First-principles data

compound  system  method  length of its H-N bond to the surface (before the kick) [Å]  Bader charge of the kicked H (before the kick) [e]  mean Bader charge of the N bonded to it (before the kick) [e]
Si(100)-(2×1), with one NH2 and one H on each dimer, and every NH2 on the same side of the row  recoil ejection of H from the surface, kick along the outward normal to the H atom, which has 1 H-N bond to the surface and is outermost, 1.18 nm² cell at 0 K  DFT-r2SCAN  1.02  0.44  -1.61